Computed values

Zn(ClO4)2 (P21/c) / DFT (r2SCAN) / ε_∞ 2.55
hexagonal B2K3O12Ta3 (P-62m) / DFT (r2SCAN) / ε_∞ 3.87 / minimum optical phonon frequency at q = 0 52 1/cm / highest Γ-point phonon frequency including LO–TO splitting 1417 1/cm / mean polar phonon frequency 119 1/cm